Calculated properties

TlTiWO5F (Ima2, No. 46) was studied in HSEsol, where its calculated band gap Eg equals 4.32 eV.